First-principles data

Calculations on a C atom (in C2H6N; bonded to 3 H and N; one of 2 alike) of the adsorbed product of the step Sn(NMe2)4 → Sn(NMe2)3* + NMe2* on bare Ge(100), with buckled dimers (p(2×2)) (coverage 0.78 per nm²) with r2SCAN ΔSCF on r2SCAN+rVV10 geometries (remark: its lab check passed, but had no case like this; the product may have lower forms) yield a C 1s binding energy (referenced to the vacuum level of the adsorbate-free surface, calibrated to one measured line) of 290.10 eV. With r2SCAN ΔSCF on r2SCAN+rVV10 geometries, we obtain for a C atom (in C4H11N2Zr; bonded to 2 H, N and Zr, and to Zr of the surface) of the adsorbed product of the step O-Zr(NMe2)3* → O-Zr(NMe2)(NMeCH2)* + HNMe2 (earlier: Zr(NMe2)4 binds at O-H and loses NMe2 as HNMe2) on hydroxylated (-111) surface of monoclinic ZrO2 with 4.5 bridging OH groups per nm² (0.75 nm⁻² coverage) (remark: its lab check passed, but had no case like this; the product may have lower forms) a C 1s binding energy (referenced to the vacuum level of the adsorbate-free surface, calibrated to one measured line) of 288.51 eV. With HSE06 ΔSCF on r2SCAN+rVV10 geometries, we obtain for a C atom (bonded to 3 H and Si; C-Si 1.87 Å) of intact adsorbed SiMe2(NMe2)2 on amorphous Al2O3 bearing 7.2 fluorine atoms per square nanometer (0.90 nm⁻² coverage) (remark: its lab check passed, but had no case like this; one small patch, and a learned potential made the glass; the surface is metastable, as it has a lower form) a C 1s binding energy (referenced to the vacuum level of the adsorbate-free surface, calibrated to one measured line) of 291.79 eV. Calculations on a C atom (in C2H6Al; bonded to 3 H and Al; one of 2 alike) of the adsorbed product of the step AlMe3 → AlMe2* + Me* on bare TiN(100) surface (0.86 nm⁻² coverage) with PBEsol ΔSCF on r2SCAN+rVV10 geometries (remark: its lab check passed, but had no case like this; the program warned about the relaxation's electronic state; the product may have lower forms) yield an EB(C 1s) (EF = 0, calibrated to one experimental line) of 284.22 eV. Calculations on a C atom (bonded to 3 H and N; C-N 1.50 Å; one of 3 alike) of intact adsorbed Hf(NEtMe)4 on β-Si3N4 (0001) surface without adsorbates (0.67 nm⁻² coverage) with r2SCAN ΔSCF on r2SCAN+rVV10 geometries (remark: its lab check passed, but had no case like this; the surface is metastable, as it has a lower form; partly dissociated, with a bond stretched by over 18%) yield a C 1s binding energy (referenced to the vacuum level of the adsorbate-free surface, calibrated to one measured line) of 291.16 eV. Calculations on a C atom (bonded to 3 H, and to Si of the surface) of intact adsorbed CH3 on clean (001) face of TiSi2 in the C54 structure (0.64 nm⁻² coverage) with r2SCAN ΔSCF on r2SCAN+rVV10 geometries (remark: its lab check passed, but had no case like this; the thin slab distorts; the surface is metastable, as it has a lower form) yield an EB(C 1s) (EF = 0, calibrated to one experimental line) of 284.32 eV. Calculations on a C atom (in C4O4W; bonded to O and W, and to Cu of the surface; one of 2 alike) of the adsorbed product of the step W(CO)5* → W(CO)4* + CO* (earlier: W(CO)6 dissociates at its bond to CO) on bare (111)-oriented copper surface (1.14 nm⁻² coverage) with r2SCAN ΔSCF on r2SCAN+rVV10 geometries (remark: its lab check passed, but had no case like this; the product may have lower forms) yield an EB(C 1s) (EF = 0, calibrated to one experimental line) of 285.53 eV. Calculations on a C atom (in C2H5S; bonded to 3 H and C) of reacted EtSH (split into C2H5S (on Ni) and H (on Ni)) on bare (111)-oriented nickel surface (1.20 nm⁻² coverage) with r2SCAN ΔSCF on r2SCAN+rVV10 geometries (remark: its lab check passed, but had no case like this; other products may be lower; the hole is probably overscreened in this small cell) yield an EB(C 1s) (EF = 0, calibrated to one experimental line) of 284.88 eV.